Computed values

Formula  Symmetry  Case  expt.  Functional  Remark  Result
Y3Co2Ga  P4/mmm, no. 123  -1.5% biaxial strain in the (001) plane  -  LDA (VWN)  doubtful  magnetic moment per atom 0.1 μB per atom
W2AlC  P63/mmc, no. 194  -  -  HSE12s  -  calculated band gap 0.0 eV
IrRuGe4  P4/mmm, no. 123  -  -  r2SCAN  -  enthalpy of formation -0.1 eV/atom
Zn2Sn2AsBiSb2  C2, no. 5  -  -  PBEsol  -  enthalpy of formation 0.0 eV/atom
LuGeBi  Cmcm  -  -  PBEsol+U+D3(BJ)  -  density of electronic states g(E) within roughly 0.2 eV on either side of the Fermi level 0.368 states/eV per atom
KLi2Sb  R-3m, no. 166  -  -  MACE-MPA-0+D3(BJ) (machine-learned potential)  -  VRH shear modulus G 15.49 GPa; VRH Young's modulus 37.34 GPa; C11 78.07 GPa; C12 17.04 GPa; C13 3.81 GPa; C33 22.56 GPa
PbSH2  Cm, no. 8  -  -  LDA  -  calculated smallest direct gap 2.112 eV
CoPd2Ni  P4/mmm, no. 123  -  -  HSE06  doubtful: it relaxed to a cell whose proportions differ from the given one's by over 8%  calculated band gap 0.0 eV
TaCuZn2  P4/mmm  -  -  HISS  without LO-TO splitting  highest Γ-point phonon frequency 221 1/cm
NbCu  P4/mmm, no. 123  -  -  WC  -  density of electronic states g(E) within roughly 0.2 eV on either side of the Fermi level 0.839 states/eV per atom; average electron speed at the Fermi level 5.402 10⁵ m/s
PdSnS4  C2/m, no. 12  -  -  r2SCAN+D3(BJ)  -  average volume per atom 21 A^3/atom
Be3Zn2SeTe4  R3m  -  -  r2SCAN  -  lowest zone-centre optic mode frequency (negative when imaginary) 38.86 1/cm; mean high-frequency relative permittivity 7.005; n∞ (orientational average) 2.647
LiTe  P-1, no. 2  -  -  PBEsol  -  lowest zone-centre optic mode frequency (negative when imaginary) 67.66 1/cm
LaLuP2  P4/mmm, no. 123  -  -  r2SCAN  -  enthalpy of formation -1.7 eV/atom
ZrNiCuIn  F-43m, no. 216  -  -  HSE06  -  C44 81.41 GPa; VRH Poisson's ratio 0.307; longitudinal acoustic velocity (polycrystalline average) 5.039 km/s; polycrystalline transverse sound velocity 2.659 km/s; Debye temperature from elastic constants 352.3 K
Ti8Fe3Ni  P422, no. 89  -  -  mBEEF  -  density of electronic states g(E) within roughly 0.4 eV on either side of the Fermi level 1.078 states/eV per atom
NaCl-type SnSb  -  -  SnSb (phase not stated): band gap = 0 eV (a metal, no gap)  PBEsol  -  calculated band gap 0.0 eV
Al3Ga2PAs4  Imm2, no. 44  at 2 GPa  -  HSE12  -  lowest zone-centre optic mode frequency (negative when imaginary) 71.63 1/cm
PdSe2F  C2221, no. 20  -  -  r2SCAN  -  lowest zone-centre optic mode frequency (negative when imaginary) 60.23 1/cm
Sn3PbS8  R-3, no. 148  -  -  r2SCAN  -  average volume per atom 27 A^3/atom
MoCr7  I4/mmm  +1% biaxial strain in the (001) plane  -  HSE06  -  average volume per atom 12 A^3/atom
Rb3Br2Cl  Cmcm, no. 63  -  -  r2SCAN+D3(BJ)  doubtful: it includes the strain energy of another functional's geometry  enthalpy of formation -2.2 eV/atom
TiSiO4  Cmmm, no. 65  -  -  PET-OMAD-S (machine-learned potential)  -  bulk modulus K 247 GPa
In5Ga3N8  Cm, no. 8  -  -  PET-OMAD-S (machine-learned potential)  -  average volume per atom 14 A^3/atom
ZrTiNbGa  Cmm2, no. 35  -  -  LAK  -  density of electronic states g(E) within roughly 0.4 eV on either side of the Fermi level 1.024 states/eV per atom
Pt2Ni2GeSi  P4mm  -  -  PBEsol  -  density of electronic states g(E) within roughly 0.4 eV on either side of the Fermi level 0.198 states/eV per atom
HfIrSn  F-43m  -  -  HISS+SOC  -  calculated band gap 0.0 eV
TiAu5  Cmmm, no. 65  at 15 GPa  -  BLYP  -  density of electronic states g(E) within roughly 0.2 eV on either side of the Fermi level 0.703 states/eV per atom; spin polarization near EF 25.88 %; maximum local spin moment 0.518 μB
Hf2TiRh3Ni2B  Amm2, no. 38  -  -  r2SCAN  -  average volume per atom 14 A^3/atom
WMo2SSe5  Cm, no. 8  -  -  r2SCAN+rVV10+SOC  -  average volume per atom 20 A^3/atom
Cs2GeCl5Br  I4mm, no. 107  -  -  PBEsol+D3  -  average volume per atom 30 A^3/atom
Co2AlSi  Fm-3m, no. 225  +1.6% biaxial strain in the (110) plane  -  MACE-MPA-0 (machine-learned potential)  -  average volume per atom 11 A^3/atom